DFT results

r2SCAN meta-GGA run on Ti5C4N (R-3m) finished: net magnetic moment = 0.00 μB per atom
r2SCAN meta-GGA run on AuRe2Hf3 (P4/mmm) finished: net magnetic moment = 0.00 μB per atom
r2SCANh run on alpha-Ti4Bi2O11 finished: net magnetic moment = 0.00 μB per atom
r2SCAN meta-GGA run on Sn3Ba (P6_3/mmc) finished: net magnetic moment = 0.00 μB per atom